| Formula | Case | Method | Hirshfeld charge on the Ni atom [e] | Least positive Hirshfeld charge on one Cl atom [e] | Most positive Hirshfeld charge on one Cl atom [e] | Hirshfeld spin population on the Ni atom | Hirshfeld spin population on each Cl atom |
|---|---|---|---|---|---|---|---|
| gaseous NiCl2(tmeda)⁻ | doublet, rearranged, anion of: dichloro(tetramethylethylenediamine)nickel | ωB97X-D3(BJ) | -0.05 | -0.48 | -0.45 | 0.94 | 0.02 |